First-principles data

Within PBE with saddles, a film of TiN 2 nm thick with scandium and chlorine co-segregated at its Σ5(210) grain boundaries is found to have a base-10 logarithm of the lifetime in hours of 4.10, a Cu solution energy of 1.29 eV, a copper migration energy of 0.552 eV and a GB energy of 0.143 J m-2.
Within PBE activation and segregation energies in a Korhonen-type stress, solute and void model, Cu–0.15% Y with a grain size of 120 nm and Σ5(310) grain boundaries is found to have a base-10 logarithm of the lifetime in hours of 3.40.
Within PBE activation and segregation energies in a Korhonen-type stress, solute and void model, Cu–0.24% In with a grain size of 40 nm and Σ5(310) grain boundaries is found to have a base-10 logarithm of the lifetime in hours of 2.89.
Within PBE activation and segregation energies in a Korhonen-type stress, solute and void model, Cu–0.185% In with a grain size of 57 nm and Σ5(310) grain boundaries is found to have a base-10 logarithm of the lifetime in hours of 3.57.
Cu–0.11% Zr with a grain size of 200 nm and Σ5(310) grain boundaries was studied in PBE activation and segregation energies in a Korhonen-type stress, solute and void model, where its base-10 logarithm of the lifetime in hours equals 6.40.